First-principles data

At the r2SCAN+rVV10//rev-vdW-DF2 level, the reaction CH3CH2I* → C2H5* + I* on Ir(111) precovered with 1.9 (Cp) per nm² (1.61 nm² cell) (remark: the same calculation in rev-vdW-DF2 missed its lab check on clean surfaces' barriers; the layer has a lower arrangement that the search missed; any barrier to entering the layer is left out; further bonds break past the saddle) shows an E_TS − E(gas-phase reactant) of -0.85 eV.